First-principles data

| compound | symmetry | functional | result |
|---|---|---|---|
| ZrMnC | P-62m | DFT (r2SCAN) | net spin moment 0.86 μB per atom |
| Y2NpO6 | Immm, #71 | DFT (r2SCAN) | volume 12.5 Å3/atom |
| YRuB | P-6m2, #187 | DFT (r2SCAN) | Ru–B nearest-neighbor distance 2.10 Å; Y–Ru nearest-neighbor distance 2.99 Å |
| half-Heusler TiNiSb | - | DFT (r2SCAN) | Sb 5p orbital occupancy per atom 3.9; Sb 5p-band center vs. EF (occupied states) -4.66 eV |